When an O atom (bonded to 1 In, 1 Ga and 2 Zn; 3.20 Å from the defect) at an O vacancy (charge 0; the missing O was bonded to 1 In, 1 Ga and 2 Zn; nearest metals Zn at 2.1 Å, Ga at 2.2 Å, In at 2.3 Å, Zn at 2.4 Å and Zn at 3.0 Å) in amorphous InGaZnO4 of low density (4.75 g/cm³) is calculated with r2SCAN (remark: not checked against measurements; a learned potential made the glass; with the core hole its sign may differ), the initial-state O 1s binding-energy shift (relative to its element's mean in the defect-free film) is 0.20 eV and the initial-state O 1s binding-energy shift (relative to the same atom without the defect) is -0.13 eV.